Crystal, Symmetry, experimental value, Theory, Result
Ce2H2ICl3, P3m1, -, r2SCAN+rVV10, average Bader volume per Ce atom 19.2 Å^3; average Bader volume per H atom 8.1 Å^3; average Bader volume per I atom 41.8 Å^3; average Bader volume per Cl atom 30.7 Å^3
orthorhombic Pt₂MoV, Cmmm, -, r2SCAN meta-GGA, orbital-resolved DOS at EF for V 3d (eV⁻¹ per V atom) 1.03; orbital-resolved DOS at EF for Mo 4d (eV⁻¹ per Mo atom) 1.19; orbital-resolved DOS at EF for Pt 5d (eV⁻¹ per Pt atom) 0.27
BiInS2, R-3m, -, r2SCAN+rVV10, ε2^inter(0.5 eV) 9.5; ε2^inter(0.75 eV) 11; ε2^inter(1 eV) 12; ε2^inter(1.25 eV) 17; ε2^inter(1.5 eV) 18; ε2^inter(2 eV) 29
hexagonal GaFe₃Ge₂, P6/mmm, -, r2SCAN meta-GGA, real part of the dielectric constant at a wavelength of 633 nm 8.0; ε″(633 nm) 24
trigonal Co₂Yb₃H₁₂, P3̄m1, -, r2SCAN meta-GGA, per-atom electron population of the occupied Yb(5d) states 1.7; mean energy of the filled ytterbium 5d states measured from the Fermi level -5.32 eV; per-atom electron population of the occupied Yb(4f) states 13.6; mean energy of the filled ytterbium 4f states measured from the Fermi level -0.25 eV; per-atom electron population of the occupied Co(3d) states 7.9; mean energy of the filled cobalt 3d states measured from the Fermi level -3.23 eV
trigonal TlCdIrH₆, P312, -, r2SCAN shifted to the HSE06 gap+SOC, refractive index for 589 nm light polarised normal to the c axis 2.47; refractive index along the c axis at 589 nm 2.53
MnP4, Cc, "MnP4 (monoclinic 8-layer (8L), C2/c): band gap 0.28 eV (single crystal, thermal gap, twice the resistivity activation energy, resistivity vs temperature)", r2SCAN meta-GGA, r2SCAN gap without SOC 0.75 eV
orthorhombic Th₂BeBaN₄, Cmcm, -, r2SCAN meta-GGA, per-atom electron population of the occupied N(2p) states 4.1; occupied N 2p band center relative to the valence band maximum -1.64 eV
orthorhombic Co₃Sm₂Ge₅, Ibam, -, r2SCAN meta-GGA, ΔHf -0.55 eV per atom
Y3CuIn5, P-62m, -, r2SCAN meta-GGA, V/N 23.9 A^3/atom
monoclinic Zr₂CrAg₂S₆, P2/c, -, r2SCAN meta-GGA, average Bader volume per Ag atom 18.7 Å^3; average Bader volume per Cr atom 9.9 Å^3; average Bader volume per Zr atom 12.6 Å^3; average Bader volume per S atom 24.8 Å^3
tetragonal Ni₃ScCa₂As₄, P4̄m2, -, r2SCAN meta-GGA, reflection dip wavelength λ_dip 460 nm; reflectivity at the dip 36 %
monoclinic C₂H₁₂Br₄HgN₆, C2/c, -, r2SCAN+rVV10, minimum N–H interatomic distance 1.01 angstrom; minimum C–N interatomic distance 1.33 angstrom; minimum H–Br interatomic distance 2.50 angstrom; minimum Hg–Br interatomic distance 2.58 angstrom
MgTiF6, Fm-3m, -, r2SCAN meta-GGA, compression modulus 86 GPa
Ta7Mo, R-3m, -, r2SCAN meta-GGA, theoretical band gap including spin-orbit coupling 0.00 eV
monoclinic Ge₃As₂P, C2/m, -, r2SCAN+rVV10, bulk modulus under hydrostatic loading 23.2 GPa
tetragonal Ni₅Ca₂C₃, P4/mbm, -, r2SCAN meta-GGA, orbital-resolved DOS at EF for Ca 3d (eV⁻¹ per Ca atom) 0.25; orbital-resolved DOS at EF for Ni 3d (eV⁻¹ per Ni atom) 0.73; orbital-resolved DOS at EF for C 2p (eV⁻¹ per C atom) 0.34
hexagonal SnAu₂Sr, P6₃/mmc, -, r2SCAN meta-GGA, ε2^inter(0.5 eV) 36; ε2^inter(0.75 eV) 35; ε2^inter(1 eV) 34; ε2^inter(1.25 eV) 16; ε2^inter(1.5 eV) 9.9; ε2^inter(2 eV) 9.0
AgBi2US6, R3, -, r2SCAN+rVV10, electron mass m* in the basal (ab) plane 7.8 m0; electron effective mass along the c axis 32 m0
rhombohedral BaSnB₂O₆, R3̄, -, r2SCAN meta-GGA, effective hole mass parallel to the ab plane 4.6 m0; effective hole mass along the crystallographic c axis 9.3 m0
orthorhombic IrRhBa₂N₂, Pmmm, -, r2SCAN meta-GGA, principal component of the electric field gradient at the barium site -16.1 ×10²¹ V/m²; ηQ(Ba) 0.03; magnitude of CQ(Ba) 91.7 MHz; highest Ba NQR frequency 45.9 MHz; principal component of the electric field gradient at the rhodium site -16.9 ×10²¹ V/m²; ηQ(Rh) 0.23
rhombohedral Pt₂KSe₃, R3̄m, -, r2SCAN+rVV10, DOS effective mass md* of the conduction band 0.80 m0; Nc at room temperature 1.8e+19 cm⁻³; E_CB2 − E_CB1 0.38 eV; valence-band hole effective mass 1.3 m0; hole density-of-states effective mass 3.6 m0; NV (300 K) 1.7e+20 cm⁻³
tetragonal IrNiSrP₂, I4̄m2, -, r2SCAN meta-GGA, per-atom electron population of the occupied Ni(3d) states 8.9; mean energy of the filled nickel 3d states measured from the Fermi level -2.53 eV; per-atom electron population of the occupied Ir(5d) states 8.0; mean energy of the filled iridium 5d states measured from the Fermi level -4.17 eV; per-atom electron population of the occupied P(3p) states 3.9; mean energy of the filled phosphorus 3p states measured from the Fermi level -4.71 eV
orthorhombic AlFeMnSi, Pmmm, -, r2SCAN meta-GGA, per-atom electron population of the occupied Si(3p) states 3.1; mean energy of the filled silicon 3p states measured from the Fermi level -4.89 eV